Simulation summary

Sc6AlN7 in Immm was studied in r²SCAN+rVV10, where its hole effective mass mh* harmonically averaged over directions equals 0.370 m₀. Ba2HfO4 in I4/mmm was studied in r2SCAN, where its lowest optical phonon frequency at Γ (imaginary shown as negative) equals 86.25 cm-1. ordered Ba0.8Sr0.2O in I4/m (strained +3.38% in shear between [110] and [001]) was studied in r²SCAN+D4, where its E(ε) − E(0) equals 2.669 meV/atom and its shear stress σs equals 1.246 GPa. Within rVV10, Ca3BiBrCl2 in P4/mmm is found to have an average electron effective mass of 0.40 m₀.